rev-vdW-DF2 gives Ru(cymene)(chd) adsorbed on Ru(0001) precovered with 0.6 cymene per nm² (1.59 nm² cell, chd: 1,3-cyclohexadiene, cymene: p-cymene) a d_min(C–Ru), adsorbate C to surface Ru of 2.25 Å, a d_min(H–Ru), adsorbate H to surface Ru of 1.95 Å, a maximum Ru-C bond length within the adsorbate of 2.33 Å, a length of the longest C-C bond within the adsorbed species of 1.54 Å and a C–H bond length in the adsorbate of 1.15 Å.